formula	space group	method	result
Hf2Cu2Sn	Cmmm	r2SCAN	wavelength of the reflectance dip 710 nm; reflectance at the dip 49 %
AgMnS2	C2/m	r2SCAN	net magnetization 0.00 μB/atom
Cs2ZnOs(CN)6	Fm-3m	r2SCAN	NN C–N separation 1.17 angstrom; NN Os–C separation 2.02 angstrom; NN Zn–N separation 2.12 angstrom; NN Cs–N separation 3.79 angstrom
TeOF2	P21	r2SCAN	r2SCAN band gap without spin-orbit coupling 4.79 eV
TlZnSnBr5	C2/c	r2SCAN+rVV10	mean net atomic charge of Tl from Bader analysis 0.73 e; mean net atomic charge of Zn from Bader analysis 1.03 e; mean net atomic charge of Sn from Bader analysis 1.21 e; mean net atomic charge of Br from Bader analysis -0.60 e
Cr3Fe3GeAs2	P-62m	r2SCAN	imaginary part of the interband dielectric function at 3 eV 12; imaginary part of the interband dielectric function at 5 eV 9.8
Sc2Co3Al	R-3m	r2SCAN	DOS at the Fermi level 0.59 per eV per atom
Fr2RbEuF6	Fm-3m	r2SCAN	μ_Eu 5.87 μ_B
CaSc3Zr2N6	C2/m	r2SCAN	ħω_p 3.88 eV; Fermi-surface rms average of vF 7.03 ×10⁵ m/s; figure of merit ρ0λ 24.0 ×10⁻¹⁶ Ω m²; plasma frequency along the direction where it is lowest 3.04 eV; maximum plasma energy ħω_p 4.32 eV; ρλ along the most favorable axis 19.9 ×10⁻¹⁶ Ω m²
Si(SO4)2	C2/m	r2SCAN+rVV10	G 15.3 GPa; Young's modulus 38.9 GPa; Poisson's ratio (μ) 0.27; ρ_calc 2.82 g/cm^3; inverse volume compressibility 16.9 GPa; universal anisotropy index A^U 16
Hf5Au3	P4/mmm	r2SCAN	G 45.4 GPa; Young's modulus 123 GPa; Poisson's ratio (μ) 0.36; ρ_calc 15.3 g/cm^3; inverse volume compressibility 145 GPa; universal anisotropy index A^U 2.7
ZnIn5Ga	C2/c	r2SCAN	R at λ = 450 nm 89 %; R at λ = 550 nm 89 %; R at λ = 633 nm 89 %; R at λ = 650 nm 89 %